{"formula": "ordered Hf1.875Ti0.125Ir", "sg": "R-3m", "xc": "HSE06", "mean density of states in a window of roughly ±0.4 eV centred on EF [states/eV per atom]": 0.634}
{"formula": "Y2NiF8", "sg": "C2/m", "xc": "PBEsol", "frequency of the lowest Γ-point optical mode (negative values denote imaginary frequencies) [cm^-1]": 107.0}
{"formula": "HfPt4S4Se6", "sg": "C2/m", "case": "neutral vacant S site (next to 2 Hf and 1 Pt), 30-atom cell, from the pure elements", "xc": "HSE06+D3(BJ)", "remark": "doubtful: it includes the strain energy of another functional's geometry", "formation enthalpy [eV]": 2.8}
{"formula": "WNiAl2", "sg": "Fm-3m", "xc": "PET-OMat-S (machine-learned potential)", "bulk modulus B0 [GPa]": 164}
{"formula": "Fe3IrSi4", "sg": "R3", "case": "Al-on-Si substitution (next to 6 Fe, 1 Ir and 6 Si), 1 in 16", "xc": "HSE06", "mean density of states in a window of roughly ±0.4 eV centred on EF [states/eV per atom]": 0.213, "spin polarization P close to the Fermi level [%]": 1.39, "total spin moment ms of the cell [μ_B]": 18.9, "highest spin moment of any atom [μ_B]": 2.064}
{"formula": "Sc2S", "sg": "P63mc", "case": "neutral Sc vacancy (site 1 of 2), 24-atom cell, Sc-rich", "xc": "PBEsol", "formation enthalpy [eV]": 2.1}
{"formula": "SiS2-type BeBr2", "xc": "HSE06@PBE", "calculated widest band gap in the vicinity of the Fermi level [eV]": 6.517, "calculated ε(lowest unoccupied) − ε(highest occupied) [eV]": 6.517}
{"formula": "SnTeS4", "sg": "Pmn21", "case": "In-on-Te substitution, 1 in 4", "xc": "r²SCAN+D3(BJ)-ATM", "remark": "doubtful: the moment doesn't fit the electron count, so bands are partly filled on this k-mesh", "calculated widest band gap in the vicinity of the Fermi level [eV]": 0.606, "calculated ε(lowest unoccupied) − ε(highest occupied) [eV]": 0.000}
{"formula": "Co3Pd", "sg": "P-6m2", "xc": "r2SCAN", "mean density of states in a window of roughly ±0.4 eV centred on EF [states/eV per atom]": 0.784, "spin polarization P close to the Fermi level [%]": -66.61, "highest spin moment of any atom [μ_B]": 1.934}
{"formula": "Sr2YAsO6", "sg": "R-3", "case": "Ge-on-As substitution, 1 in 4", "xc": "MACE-MPA-0 (machine-learned potential)", "substitution energy E_sub [eV]": -0.1}
{"formula": "Zr5AlSb3", "sg": "P63/mcm", "case": "Hg substituting for Al, 1 in 4", "xc": "r2SCAN", "lattice parameter a [Å]": 8.705, "c lattice constant [Å]": 5.865, "mean distance between the dopant and its 8 nearest neighbours [Å]": 2.873, "relative variation of the volume per atom [%]": 0.733}
{"formula": "SrMg6Zn4", "sg": "P-6m2", "xc": "LDA", "remark": "doubtful", "mean density of states in a window of roughly ±0.4 eV centred on EF [states/eV per atom]": 0.374}
{"formula": "La3Pd", "case": "(100)-cut slab, about 7 Å thick, with Ce for the outermost La", "xc": "PBEsol", "average nearest-neighbor distance [Å]": 2.849, "vertical height h between the lowest and highest atoms [Å]": 6.132, "first-neighbor distance from a substitutional site to the film's host atoms [Å]": 2.746}
{"formula": "La4Rh3", "sg": "I-43d", "case": "neutral Rh interstitial, 28-atom cell, Rh-rich", "xc": "r2SCAN", "formation enthalpy [eV]": 0.1}
{"formula": "Ta4AlSi (100)", "sg": "I422", "case": "12.4 Å film", "xc": "LDA", "work function [eV]": 3.8}
{"formula": "NbMnAs", "sg": "P-62m", "case": "(10-10) surface, 16.7 Å film", "xc": "PBEsol", "remark": "not the ground state; doubtful", "magnetization M [μ_B/atom]": 0.4}
{"formula": "KBiTe2 (10-10)", "sg": "R-3m", "case": "5.2 Å film", "xc": "PBEsol+D3(BJ)", "remark": "doubtful", "work function [eV]": 4.7}
{"formula": "TiNbVSn (110)", "sg": "F-43m", "case": "4.5 Å film", "xc": "PBEsol+DMFT", "largest local d moment surviving at long times in the paramagnet [μ_B]": 0.663, "largest equal-time local magnetic moment of any d shell [μ_B]": 2.087, "mass enhancement m*/m": 1.403}
{"formula": "Zr5Te6", "sg": "P-3m1", "case": "S-on-Te substitution (site 3 of 3), 1 in 18", "xc": "HISS", "mean density of states in a window of roughly ±0.4 eV centred on EF [states/eV per atom]": 0.348}
{"formula": "CrNi5P", "sg": "P4/mmm", "xc": "r2SCAN", "lattice parameter a [Å]": 3.571, "c lattice constant [Å]": 6.213}
{"formula": "Zr6CN", "sg": "P-31c", "case": "neutral N vacancy, 32-atom cell, from the pure elements", "xc": "HSE06", "remark": "doubtful: it includes the strain energy of another functional's geometry", "formation enthalpy [eV]": 4.1}
{"formula": "Au4Ag2Sn3", "sg": "C2/m", "xc": "r²SCAN+SOC", "mean density of states in a window of roughly ±0.4 eV centred on EF [states/eV per atom]": 0.300}
{"formula": "ZnSiPAs", "sg": "I212121", "case": "S substituting for As, 1 in 8", "xc": "r2SCAN", "lattice parameter a [Å]": 5.430, "b [Å]": 5.514, "c lattice constant [Å]": 10.70, "mean distance between the dopant and its 4 nearest neighbours [Å]": 2.414, "relative variation of the volume per atom [%]": -0.620}
{"formula": "Ca4ZnCu5Al2", "sg": "Amm2", "xc": "PET-MAD-S 1.6 (machine-learned potential)", "ΔHf [eV/atom]": -0.2}
{"formula": "KCrO2", "sg": "P63/mmc", "xc": "HSE06", "remark": "not the ground state", "calculated widest band gap in the vicinity of the Fermi level [eV]": 4.122, "calculated ε(lowest unoccupied) − ε(highest occupied) [eV]": 4.122, "highest spin moment of any atom [μ_B]": 2.655}
{"formula": "BaMn2C2", "sg": "I4/mmm", "xc": "r²SCAN-L", "magnetization M [μ_B/atom]": 0.5}
{"formula": "TiIrGe", "sg": "Pnma", "case": "(010) surface, 7.9 Å film", "xc": "r²SCAN+rVV10", "IP [eV]": 4.6}
{"formula": "cubic CsK2Sb", "case": "Na-on-Cs substitution, 1 in 8", "lab value": "CsK2Sb (cubic, Fm-3m): band gap 1.0 eV (p-type photocathode)", "xc": "r2SCAN", "calculated widest band gap in the vicinity of the Fermi level [eV]": 1.043, "calculated ε(lowest unoccupied) − ε(highest occupied) [eV]": 1.043}
{"formula": "YSi3", "sg": "I4/mmm", "case": "Ca-on-Y substitution (17-fold site), 1 in 8", "xc": "r2SCAN", "remark": "doubtful", "substitution energy E_sub [eV]": 0.6}
{"formula": "YbB2", "sg": "P6/mmm", "xc": "HSE06", "mean density of states in a window of roughly ±0.4 eV centred on EF [states/eV per atom]": 0.513}
{"formula": "Mg5Sb", "sg": "Cmmm", "xc": "MACE-MPA-0 (machine-learned potential)", "shear modulus (VRH average) [GPa]": 12.26, "VRH-averaged elastic modulus E [GPa]": 33.78, "ν (Hill average)": 0.377, "polycrystalline longitudinal sound velocity [km s⁻¹]": 4.636, "aggregate shear-wave velocity VS [km s⁻¹]": 2.058, "θD from the mean sound velocity [K]": 242.3}
{"formula": "Pd2Ni", "case": "(001)-cut slab, about 12 Å thick ({110} on the underlying cubic axes), with Cu for the outermost Pd", "xc": "r2SCAN", "calculated band-gap energy [eV]": 0.0}